First-principles data

crystal	space group	functional	remark	alloy formation energy referenced to the Fm-3m phases of palladium and platinum [meV per atom]
L12 Pd3Pt	-	AM05	doubtful: it includes the strain energy of another functional's geometry	-20.67
L10 PdPt	P4/mmm, no. 123	MACE-MPA-0 (machine-learned potential)	-	-32.46